DFT results

According to HSE06 hybrid DFT, Sc<sub>5</sub>SeS<sub>4</sub> (#71) (-1.5% uniaxial strain along [100]) has a theoretical E<sub>gap</sub> of 0.0 eV.
According to HSE06 hybrid DFT, PdNiMgSrSi<sub>2</sub> (#11) has a theoretical E<sub>gap</sub> of 0.0 eV.
At the rVV10 level, PtPdSi<sub>2</sub> (#26) shows a theoretical E<sub>gap</sub> of 0.0 eV.
At the HSE06@PBE level, GaAlN2 (Cm) (-2.4% biaxial strain in the (001) plane) shows a theoretical E<sub>gap</sub> of 4.5 eV.
According to GGA-PBEsol, GaInCu<sub>4</sub>Zr<sub>10</sub> (#65) (at 15 GPa) has a theoretical E<sub>gap</sub> of 0.0 eV.
According to GGA-PBEsol, Nb2Ru7 (C2/m) (remark: doubtful: it relaxed to a cell whose proportions differ from the given one's by over 8%) has a theoretical E<sub>gap</sub> of 0.0 eV.
According to vdW-DF2, Sn<sub>3</sub>TaS<sub>2</sub>Se<sub>6</sub> (#156) (at 1.5 GPa) has a theoretical E<sub>gap</sub> of 0.0 eV.
According to TM, MgHgPb2As4 (I-4) (+1% biaxial strain in the (001) plane) has a theoretical E<sub>gap</sub> of 0.0 eV.